Simulation summary

1. ZrTa7C4 in P3m1: r2SCAN+SOC near-Fermi-level density of states (DOS, window half-width ≈ 0.4 eV) 0.357 states/eV per atom, E_mix (ref. Ta2C and Zr2C, both P-3m1) 20.43 meV per atom
2. Ca2MnPd9 in P4/mmm, neutral H interstitial, 24-atom cell, from the pure elements: DFT (r2SCAN) formation energy E_f -0.5 eV
3. 4H-silver iodide: HSE06+D3 theoretical bandgap energy 2.6 eV; vs experimental value: AgI (phase not stated): band gap = 2.8 eV (direct)
4. SrPdP in I4_1md: r2SCAN+SOC (remark: doubtful: it includes the strain energy of another functional's geometry) formation enthalpy -1.1 eV per atom